Computed values

Task: estimate the optB88-vdW result for MnPd5 (Cmmm, No. 65).
Answer: computed band gap 0.00 eV

Task: estimate the HSE result for Ga3AlAs2Bi2 (Pmm2, No. 25).
Answer: computed band gap 0.00 eV